Relaxed structures from a DFT study of the aqueous cleavage of the Si-N bond of Si(OH)3-NH2 (a cluster model of silicon nitride) by HF; 2 further explicit waters

They can include metastable forms and fragments. Learned potentials proposed many of the starting structures.

The reactants' complex (1 F, 10 H, 1 N, 5 O and 1 Si atoms, singlet), relaxed in B3LYP-D4 in a continuum of water:
18
pbc="F F F"
O 0.678 1.698 -0.151
Si 0.626 0.673 1.09
O 1.479 1.317 2.308
O -0.823 0.136 1.528
N 1.547 -0.812 0.532
F -2.206 -0.603 -0.405
O -0.219 -2.101 -1.212
O -1.361 1.424 -1.803
H -0.074 1.671 -0.82
H 1.526 0.875 3.169
H -1.456 -0.188 0.787
H 2.451 -0.583 0.097
H 1.747 -1.471 1.296
H 0.978 -1.344 -0.183
H -0.058 -1.931 -2.152
H -1.04 -1.584 -0.987
H -1.805 0.664 -1.333
H -1.991 2.159 -1.762

The products' complex (1 F, 10 H, 1 N, 5 O and 1 Si atoms, singlet), relaxed in B3LYP-D4 in a continuum of water:
18
pbc="F F F"
O -0.501 0.125 -0.093
Si 0.337 -0.059 -1.417
O -0.282 -1.269 -2.351
O 1.941 -0.328 -1.239
N -2.841 -0.907 0.361
F 0.232 1.283 -2.35
O 3.082 0.692 0.994
O 0.637 0.801 2.182
H -2.864 -1.309 1.304
H 0.146 -1.459 -3.199
H 2.399 0.07 -0.451
H -3.051 -1.647 -0.317
H -1.85 -0.473 0.155
H -3.566 -0.184 0.294
H 2.248 0.817 1.518
H 3.44 1.584 0.87
H 0.33 1.691 2.413
H 0.164 0.57 1.324

An intermediate (1 F, 10 H, 1 N, 5 O and 1 Si atoms, singlet), relaxed in B3LYP-D4 in a continuum of water:
18
pbc="F F F"
O -1.55 -0.059 1.452
Si -0.608 0.787 0.362
O 1.033 0.596 0.377
O -1.295 2.008 -0.548
N -0.382 2.122 1.77
F -0.875 -0.384 -0.89
O 0.126 -2.854 -1.482
O 2.374 -1.296 -1.115
H -1.919 -0.884 1.105
H 0.055 1.723 2.606
H -1.591 1.732 -1.427
H -1.274 2.529 2.067
H 0.213 2.9 1.468
H -0.371 -2.027 -1.31
H 1.68 -1.975 -1.291
H -0.083 -3.089 -2.398
H 1.446 -0.09 -0.2
H 3.022 -1.738 -0.545
